1. bare Cu(111) versus methylated amorphous SiO2 (a model of SiOCH), with 2.8 Si-CH3 and 1.4 OH per nm², initial uptake of (ethylcyclopentadienyl)(pyrrolyl)ruthenium after the inhibitor bis(dimethylamino)dimethylsilane (100 Pa; a full layer wherever it stays), precursor supplied at 10 Pa: transition-state theory on r2SCAN+rVV10 (no better than guessing on published processes) (remark: this method missed its lab check on sticking probabilities; first steps on ideal surfaces, not a film's selectivity; one patch of a glass that a learned potential made; the slab may have a lower form; this approach missed its lab check on selectivity; uptake on Cu(111) may be too high; uptake on SiOCH is rough) log10(R_Cu(111)/R_SiOCH) for uptake at 150 °C 17.1, log10(R_Cu(111)/R_SiOCH) for uptake at 350 °C 8.7